Simulation summary

With HSE06 hybrid DFT, we obtain for Pb2CrF7(011) surface (P2_1/c) (F termination above F, F, Cr, F, Pb and F, from the bulk band edges) an ionization potential (IP) of 8.25 eV.

Calculations on ordered Sr0.25Ca0.75Te(010) surface (Cmmm) (SrCaTe2 termination above Ca2Te2, from the bulk band edges) with HSE06 hybrid DFT yield an ionization potential (IP) of 4.74 eV.

Calculations on alpha-Mg3Sb2(10-11) surface (Mg termination above Sb, from the bulk band edges) with r2SCAN+rVV10 yield an ionization potential (IP) of 3.74 eV. In experiments on Mg3Sb2 (P-3m1), the ionisation energy is 3.8 eV (photoemission threshold).

Calculations on the (110) surface of SbO(PO4) (C2/c) (O termination above P, from the bulk band edges) with r2SCAN meta-GGA yield an ionization potential (IP) of 11.23 eV.

Calculations on Gd2ZrO5(001) surface (Cmcm) (Gd termination above O, from the bulk band edges) with r2SCAN meta-GGA yield an ionization potential (IP) of 4.14 eV.

Calculations on Ca3Ge2As4(010) surface (P2_1/c) (Ca2As2 termination above Ge, from the bulk band edges) with HSE06 hybrid DFT yield an ionization potential (IP) of 4.55 eV.

Calculations on Na(CH4ON2)Cl·H2O(001) surface (C2) (H termination above O, from the bulk band edges) with r2SCAN+rVV10 yield an ionization potential (IP) of 6.20 eV.

Calculations on the (010) surface of Sr3NiScO6 (C2/c) (ending in 2 Sr over 2 O, from the bulk band edges) with r2SCAN+U yield an ionization potential (IP) of 3.02 eV.

With HSE06 hybrid DFT, we obtain for the (11-20) surface of BeS (P63mc) (ending in BeS over BeS, from the bulk band edges) an ionization potential (IP) of 7.07 eV.

Calculations on the (001) surface of Cs4PbO4 (P21/c) (ending in 2 Cs over O, from the bulk band edges) with HSE06 hybrid DFT yield an ionization potential (IP) of 3.76 eV.

Calculations on the (100) surface of VP2O7 (P21) (ending in O over O, from the bulk band edges) with HSE06 hybrid DFT yield an ionization potential (IP) of 9.45 eV.

Calculations on the (101) surface of Cu2ZnSnS4 (I-42m) (ending in half a plane of Zn over S, from the bulk band edges) with r2SCAN meta-GGA yield an ionization potential (IP) of 5.06 eV. As measured, Cu2ZnSnS4 (I-4) has an ionisation energy of 5.28 eV (single crystal, XPS).